1. Ni(CH2CHCH2)2 surface species on a NiAl(100) slab with aluminum termination: rev-vdW-DF2 (remark: this method missed its lab check) adsorbate binding energy (negative = attractive) -3.70 eV, formation energy w.r.t. Ni(s) + CH4(g) + H2(g) 3.61 eV
2. CO adsorbed on Si-terminated PtSi(011) (axes b < a < c) precovered with 15.8 Si per nm², A = 1.58 nm²: r2SCAN+rVV10//rev-vdW-DF2 (remark: the same calculation in rev-vdW-DF2 missed its lab check on clean surfaces; the surface itself rearranges; the search may have missed a lower arrangement of the layer) adsorbate binding energy (negative = attractive) -1.11 eV, change in E_ads with respect to the pristine surface (positive = less strongly bound) -0.32 eV
3. adsorbed HI on Mo(110) with preadsorbed PF3 at 3.6 per nm², A = 1.12 nm²: rev-vdW-DF2 (remark: this method missed its lab check on clean surfaces) adsorbate binding energy (negative = attractive) -1.05 eV
4. SiBr4 on H-terminated Si(111), all top-layer Si dangling bonds capped by H, coverage 0.87 × 10¹⁴ cm⁻², molecular state: HSE06-D3//r2SCAN+rVV10 (remark: not checked against measurements) electronic adsorption energy ΔE_ads, exothermic negative -0.54 eV
5. Ir(acac)3 adsorbed on Ir(111) precovered with 3.7 CO per nm², 1.61 nm² cell, acac: acetylacetonate: rev-vdW-DF2 (remark: this method missed its lab check on clean surfaces) adsorbate binding energy (negative = attractive) -1.60 eV, change in E_ads with respect to the pristine surface (positive = less strongly bound) 0.62 eV
6. WCl5/aminated m-HfO2(001) (3.8 μ-NH2 and 3.8 μ-OH per nm²), coverage 0.95 × 10¹⁴ cm⁻², molecular state: rev-vdW-DF2//r2SCAN+rVV10 (remark: not checked against measurements; partly dissociated, with a bond stretched by over 18%; the surface is metastable, as it has a lower form) electronic adsorption energy ΔE_ads, exothermic negative -1.64 eV
7. Al(CH3)2Cl adsorbed on the mixed aluminum/iridium-terminated (110) face of IrAl already carrying 3.9 aluminum adatoms per square nanometer, A = 1.02 nm²: optB88-vdW//rev-vdW-DF2 (remark: the same calculation in rev-vdW-DF2 missed its lab check on clean surfaces; it may split as it lands) adsorbate binding energy (negative = attractive) -1.83 eV, change in E_ads with respect to the pristine surface (positive = less strongly bound) 0.04 eV
8. CH3CH(CH3)OH adsorbed on the (0001) surface of Ru precovered with 1.9 chd per nm², 1.59 nm² cell, chd: 1,3-cyclohexadiene: rev-vdW-DF2 (remark: this method missed its lab check on clean surfaces) adsorbate binding energy (negative = attractive) -0.76 eV